r2SCAN+rVV10 gives the reaction C2H3O2* + H* → CH4 + CO2* at a full inhibitor layer of acetic acid (bound by AcOH + NH2* → C2H3O2* + NH3; 4.3 per nm²) on a-Si3N4 with an areal density of 4.3 per nm² for NH2 and 4.3 per nm² for NH (simulation cell cross-section 1.16 nm²) (remark: one patch of a glass that a learned potential made; the slab has a lower form) a Bader charge of the reacting N atom at the transition state of -2.16 e and a Bader charge of the reacting H atom at the transition state of 0.24 e.
r2SCAN+rVV10 predicts that the etch step *AlF + HCl(g) → *AlF-Cl + H (on 1 N) (HCl splitting its H-Cl bond) on AlN(10-10) surface with one terminal Al-F bond per top-layer Al and one terminal N-H bond per top-layer N (supercell cross-section 0.93 nm²) (remark: charges from the smooth valence density) has a Bader charge of the reacting N atom at the transition state of -2.27 e, a Bader charge of the reacting Al atom at the transition state of 2.44 e, a Bader charge of the reacting Cl atom at the transition state of -0.51 e and a Bader charge of the reacting H atom at the transition state of 0.36 e.
r2SCAN+rVV10 predicts that the reaction NH3(g) → NH2* + H* (dissociative adsorption) at two neighbouring atoms of a step's edge (bare Si and bare Si) on otherwise H-covered 4H-SiC(000-1) with bilayer steps (2.62 nm² cell) has a Bader charge of the reacting N atom at the transition state of -1.37 e and a Bader charge of the reacting H atom at the transition state of 0.31 e.
r2SCAN+rVV10 predicts that the reaction [C6H5N]H* + Ru(EtCp)2 → [C6H5N]Ru(EtCp)* + EtCpH (Ru(EtCp)2 = bis(ethylcyclopentadienyl)ruthenium) at a full inhibitor layer of aniline (bound by aniline + OH* → C6H6N* + H2O; 4.5 per nm²), less one molecule per cell, on a-Al2O3 with a surface OH coverage of 7.2 per nm² (simulation cell cross-section 1.11 nm²) (remark: one patch of a glass that a learned potential made; the slab has a lower form) has a Bader charge of the reacting N atom at the transition state of -1.48 e, a Bader charge of the reacting H atom at the transition state of 0.30 e, a Bader charge of the reacting Ru atom at the transition state of 0.78 e and a Bader charge of the reacting C atom at the transition state of -0.15 e.
r2SCAN+rVV10 predicts that the reaction [C6H17NSi2]H* + Ru(EtCp)2 → [C6H17NSi2]Ru(EtCp)* + EtCpH (Ru(EtCp)2 = bis(ethylcyclopentadienyl)ruthenium) at a full inhibitor layer of hexamethyldisilazane (bound by SiMe3(NHSiMe3) → Si2C6H18N* + ½ H2; 1.9 per nm²) on bare Ru(0001) (1.57 nm² cell) has a Bader charge of the reacting N atom at the transition state of -2.02 e, a Bader charge of the reacting H atom at the transition state of 0.30 e, a Bader charge of the reacting Ru atom at the transition state of 0.78 e and a Bader charge of the reacting C atom at the transition state of -0.15 e.
r2SCAN+rVV10 gives the reaction Mo(MeCp)(CO)2(NO) → O* + C8H7MoNO2* (Mo(MeCp)(CO)2(NO) = dicarbonyl(methylcyclopentadienyl)(nitrosyl)molybdenum) at a full inhibitor layer of butanethiol (bound by BuSH → C4H9S* + ½ H2; 5.9 per nm²), less one molecule per cell, on bare (110) face of molybdenum (simulation cell cross-section 1.54 nm²) (remark: the inhibitors move aside, over an unknown barrier) a Bader charge of the reacting N atom at the transition state of -0.99 e and a Bader charge of the reacting O atom at the transition state of -0.74 e.
r2SCAN+rVV10 predicts that the reaction N-H* + RuO4 → N-RuO3(OH)* on amorphous Si2N2O surface terminated with 1.7 NH2, 3.4 OH and 3.4 NH groups per nm² (simulation cell cross-section 1.18 nm²) (remark: one patch of a glass that a learned potential made; the slab has a lower form) has a Bader charge of the reacting N atom at the transition state of -1.58 e, a Bader charge of the reacting H atom at the transition state of 0.59 e, a Bader charge of the reacting Ru atom at the transition state of 2.35 e and a Bader charge of the reacting O atom at the transition state of -0.94 e.
r2SCAN+rVV10 predicts that the reaction aniline → NHPh* + H* (by N-H scission) on bare Co(0001) (0.84 nm² cell) has a Bader charge of the reacting N atom at the transition state of -1.11 e and a Bader charge of the reacting H atom at the transition state of -0.02 e.